crystal  space group  system  theory  remark  result
Nb4Si2BC  P312  -  MACE-MPA-0 (machine-learned potential)  without LO-TO splitting  maximum zone-center phonon frequency (no LO-TO splitting) 557 cm^-1
WTiSn2Se8  C2/m  -1% biaxial strain in the (001) plane  GGA-PBEsol  -  E(ε) − E(0) 1.056 meV per atom; average of the two in-plane principal stresses (tension taken as positive) -0.643 GPa